First-principles data

Within optB88-vdW//rev-vdW-DF2, COOH adsorbed on Ru(10-15) precovered with 1.2 dmbd per nm² (1.69 nm² cell, dmbd: 2,3-dimethylbutadiene) (remark: the same calculation in rev-vdW-DF2 missed its lab check on clean surfaces; the clean surface's cell may differ in width) is found to have an adsorption energy penalty vs. the clean surface (positive = weaker binding) of -0.08 eV.
Within optB88-vdW//rev-vdW-DF2, CH₃CH₂OH on Mo(110) with 1.7 preadsorbed C₆H₆ per nm² (slab cell with a surface area of 1.75 nm²) (remark: the same calculation in rev-vdW-DF2 missed its lab check on clean surfaces; the clean surface's cell may differ in width) is found to have an adsorption energy penalty vs. the clean surface (positive = weaker binding) of 0.15 eV.